r²SCAN+D3(BJ) predicts that Sb6SeS5 in P1 (at 0.5 GPa) has a longest Se bond length in the first coordination shell of 3.070 Å and a ΔV/V of -2.028 %.

r²SCAN+D3(BJ) predicts that Nb2 Pt1 Se6 in No. 12 (+1.6% (010) biaxial strain) has a longest Se bond length in the first coordination shell of 2.765 Å and a lattice strain Δd/d_0 of the (010) planes of -0.433 %.

HSE06+D3 gives hafnium triselenide in No. 11 (+1.5% uniaxial deformation along [010]) a longest Se bond length in the first coordination shell of 2.853 Å and an avg. transverse strain ε_T of -0.367 %.

HSE06+D3 gives Bi3 Sb1 Se2 Te4 in No. 6 (+2% (010) biaxial strain) a longest Se bond length in the first coordination shell of 3.164 Å.

DFT-r2SCAN predicts that β-gallium sesquiselenide in No. 9 (-2% uniaxial deformation along [001]) has a longest Se bond length in the first coordination shell of 2.470 Å and an avg. transverse strain ε_T of 0.513 %.

r²SCAN+D3(BJ) gives Mo3 S2 Se4 in No. 8 (+2.25% (001) biaxial strain) a longest Se bond length in the first coordination shell of 2.540 Å and a lattice strain Δd/d_0 of the (001) planes of -0.704 %.

DFT-HSE06 predicts that Cd2 Pb4 S1 Se4 Te1 in No. 5 (+1.6% (100) biaxial strain) has a longest Se bond length in the first coordination shell of 3.249 Å.

DFT-HSE06 predicts that Mg5 Se4 Te1 in No. 71 has a longest Se bond length in the first coordination shell of 2.804 Å.

DFT-r2SCAN gives S1 Se2 Te1 Zn4 in No. 8 (-2.4% uniaxial deformation along [010]) a longest Se bond length in the first coordination shell of 2.492 Å and an avg. transverse strain ε_T of 0.659 %.

DFT-r2SCAN gives Cd6 S3 Se4 Sn1 in No. 8 (+1% (001) biaxial strain) a longest Se bond length in the first coordination shell of 2.984 Å and a lattice strain Δd/d_0 of the (001) planes of -0.857 %.

DFT-r2SCAN gives Cd3 Hg1 Se4 in No. 6 (-1.2% (100) biaxial strain) a longest Se bond length in the first coordination shell of 2.672 Å and a lattice strain Δd/d_0 of the (100) planes of 1.090 %.

DFT-HSE06 predicts that Sn2Ge2SeSTe2 in Pm (at 3 GPa) has a longest Se bond length in the first coordination shell of 2.937 Å and a ΔV/V of -6.979 %.

DFT-HSE06 gives Cd1 Mg4 Se8 Zn3 in No. 5 (+1.5% uniaxial deformation along [001]) a longest Se bond length in the first coordination shell of 2.640 Å and an avg. transverse strain ε_T of -0.495 %.

DFT-HSE06 gives Al2 S2 Se3 in No. 8 (-2% uniaxial deformation along [010]) a longest Se bond length in the first coordination shell of 2.855 Å and an avg. transverse strain ε_T of 0.868 %.

DFT-PBEsol gives Ag4 S6 Se1 Te1 Tl4 in No. 1 (+2.4% uniaxial deformation along [001]) a longest Se bond length in the first coordination shell of 2.682 Å and an avg. transverse strain ε_T of -0.901 %.

DFT-HSE06 gives Al1 Mg2 Na1 S3 Se1 in No. 8 (+1% (010) biaxial strain) a longest Se bond length in the first coordination shell of 2.816 Å and a lattice strain Δd/d_0 of the (010) planes of -1.048 %.

DFT-HSE06 gives Pb4Sn2S3Se3 in Cm (-0.5% biaxial strain in the (100) plane) a longest Se bond length in the first coordination shell of 3.223 Å and a lattice strain Δd/d_0 of the (100) planes of 0.455 %.

r²SCAN+rVV10 gives Cd1 Pb3 Se4 in No. 38 a longest Se bond length in the first coordination shell of 3.159 Å.

DFT-r2SCAN predicts that Pd8 Se1 Te1 in No. 5 (-1% (001) biaxial strain) has a longest Se bond length in the first coordination shell of 2.720 Å and a lattice strain Δd/d_0 of the (001) planes of 1.853 %.

DFT-r2SCAN gives Bi1 Se3 Te1 in No. 11 (external pressure of 2 GPa) a longest Se bond length in the first coordination shell of 3.207 Å and a ΔV/V of -7.406 %.

r²SCAN+D3(BJ) predicts that Se4 Ti1 Zr1 in No. 10 (-2% uniaxial deformation along [010]) has a longest Se bond length in the first coordination shell of 2.672 Å and an avg. transverse strain ε_T of 0.400 %.

DFT-r2SCAN predicts that Cu2 Se2 Sn1 Te2 Zn1 in No. 5 (+1.5% uniaxial deformation along [001]) has a longest Se bond length in the first coordination shell of 2.615 Å and an avg. transverse strain ε_T of -0.552 %.

DFT-r2SCAN gives Cu6 S4 Se3 Te1 V2 in No. 8 (-0.5% (001) biaxial strain) a longest Se bond length in the first coordination shell of 2.431 Å and a lattice strain Δd/d_0 of the (001) planes of 0.386 %.

DFT-r2SCAN gives titanium(II) selenide in No. 62 (+0.8% uniaxial deformation along [001]) a longest Se bond length in the first coordination shell of 2.808 Å and an avg. transverse strain ε_T of -0.223 %.

r²SCAN+D3(BJ) gives Se5 Ta1 in No. 63 (external pressure of 4.5 GPa) a longest Se bond length in the first coordination shell of 2.718 Å and a ΔV/V of -13.48 %.

DFT-HSE06 gives Pb6S5Se in C2/m (-1.6% uniaxial strain along [100]) a longest Se bond length in the first coordination shell of 3.045 Å and an avg. transverse strain ε_T of 0.504 %.

DFT-HSE06 gives Mg8 Se1 Te7 in No. 42 (-0.75% (100) biaxial strain) a longest Se bond length in the first coordination shell of 2.609 Å and a lattice strain Δd/d_0 of the (100) planes of 0.687 %.

DFT-r2SCAN predicts that Cd8 Mg2 S6 Se3 Te1 in No. 6 (external pressure of 6 GPa) has a longest Se bond length in the first coordination shell of 2.595 Å and a ΔV/V of -8.590 %.

HSE06+D3 gives Hf1 Se12 Zr3 in No. 8 (-1.5% uniaxial deformation along [010]) a longest Se bond length in the first coordination shell of 2.878 Å and an avg. transverse strain ε_T of 0.327 %.

r²SCAN+rVV10 predicts that Ge4 S1 Se3 in No. 6 (+1% uniaxial deformation along [010]) has a longest Se bond length in the first coordination shell of 2.565 Å and an avg. transverse strain ε_T of -0.458 %.

r²SCAN+rVV10 predicts that Ge1 Se2 Sn1 in No. 6 (-1.5% uniaxial deformation along [010]) has a longest Se bond length in the first coordination shell of 2.792 Å and an avg. transverse strain ε_T of 0.748 %.

DFT-HSE06 gives S2 Sc2 Se1 in No. 71 a longest Se bond length in the first coordination shell of 2.698 Å.